With PBEsol, we obtain for a (110) slab of Al2CoFe (around 8 angstroms thick, outermost cobalt swapped out for iridium) a DOS near EF (about ±0.2 eV) of 0.949 states/eV per atom, an electron spin polarization in an energy window around EF of -41.55 % and a highest spin magnetic moment among all atomic sites of 1.861 μ_B.
Calculations on Li at the Ni position (Li_Ni) (site 2 of 2) in B3CoFeNi (#8) (on 1 of 6 sublattice sites) with BEEF-vdW (remark: doubtful: it includes the strain energy of another functional's geometry) yield a substitution energy E_sub of 0.65 eV.
Calculations on ordered Cs0.2Rb0.8Br (#139) with r2SCAN+D3(BJ) yield a theoretical smallest valence-to-conduction band gap at the same k-point of 4.917 eV.
Calculations on S at the I position (S_I) in BrIKRb (#123) (on 1 of 8 sublattice sites) with PET-OMat-S+D3(BJ) (machine-learned potential) yield a substitution energy E_sub of 2.10 eV.
With OFR2, we obtain for a neutral In-site vacancy (V_In) (site 3 of 8) in AsIn8P3Sb4 (#6) (supercell size: 32 atoms, reference: pure elements) (remark: doubtful: it includes the strain energy of another functional's geometry) a formation energy of 3.03 eV.
With PBEsol, we obtain for Pd at the Cu position (Pd_Cu) in copper(II) oxide (#131) (12.5% Pd doping) a DOS near EF (about ±0.4 eV) of 0.553 states/eV per atom.
With r2SCAN, we obtain for P at the C position (P_C) (next to 6 Nb) in Al2C2Nb3W (#156) (on 1 of 8 sublattice sites) a substitution energy E_sub of 1.78 eV.
Calculations on the (110) facet of cesium hexabromotungstate(IV) (#225) (slab thickness = 11.2 Å) with AM05 yield a DOS near EF (about ±0.2 eV) of 1.445 states/eV per atom.
With r2SCAN, we obtain for CdAl2S3Se (P1) a unit-cell edge length a of 5.624 Å, a lattice parameter b of 5.687 Å and a length of lattice vector c of 6.468 Å.
With HSE06, we obtain for a neutral Ga-site vacancy (V_Ga) (site 4 of 5) in Ga5In2Sb7 (#160) (supercell size: 42 atoms, reference: pure elements) (remark: doubtful: it includes the strain energy of another functional's geometry) a formation energy of 3.02 eV.
With HSE06, we obtain for S at the Te position (S_Te) (site 2 of 2) in Nb2Te (#12) (on 1 of 12 sublattice sites) a substitution energy E_sub of -1.00 eV.
Experimentally, Co2GaNb (Fm-3m) has a = 5.95 Å (L2_1). Calculations on Heusler Co2GaNb with PBEsol yield a unit-cell edge length a of 5.883 Å, a mass density of 9.149 g/cm^3, an avg. NN distance rNN of 2.548 Å and a shortest interatomic distance of 2.548 Å.
With r2SCAN, we obtain for a neutral Cu-site vacancy (V_Cu) (next to 2 In and 6 Sn) in AuCuInSn3 (#156) (supercell of 36 atoms) a DOS near EF (about ±0.4 eV) of 0.397 states/eV per atom.
Calculations on Pd2Bi2TeSe (P21) with PBEsol yield a DOS near EF (about ±0.4 eV) of 0.418 states/eV per atom and a ΔE_mix vs. P213 PdBiSe and P213 PdBiTe of 11.19 meV per atom.
With PBEsol, we obtain for neutral interstitial B (B_i) in Pd7V5 (#12) (supercell of 36 atoms) a DOS near EF (about ±0.4 eV) of 0.937 states/eV per atom and an electron spin polarization in an energy window around EF of -0.04 %.
Calculations on an AuNiPt4(110) slab (#123) (slab thickness = 7.8 Å) with r2SCAN yield a DOS near EF (about ±0.2 eV) of 0.980 states/eV per atom, an electron spin polarization in an energy window around EF of -29.85 % and a highest spin magnetic moment among all atomic sites of 1.154 μ_B.